First-principles data

Ni(tmeda)Cl2 adsorbed on Ni/Si-terminated NiSi(111) precovered with 2.6 N(CH3)2 per nm², 1.54 nm² cell, tmeda: tetramethylethylenediamine by rev-vdW-DF2 (remark: an adsorbed state may be short-lived) → net Bader charge of the adsorbate -0.06 e, adsorbate-induced work function change -0.63 eV, ω_max of the adsorbate (harmonic) 3074 1/cm
Rh(cyclo[C(CHCH3)CHCHCHCH])(chd) adsorbed on Rh(100), chd: 1,3-cyclohexadiene by rev-vdW-DF2 (remark: a bond is so stretched that an adsorbate may be little more than its pieces; an adsorbate's ring lies on the surface, and has nearly left its metal) → net Bader charge of the adsorbate -0.31 e, Δφ on adsorption at 1.82 nm² per adsorbate -1.09 eV, ω_max of the adsorbate (harmonic) 3098 1/cm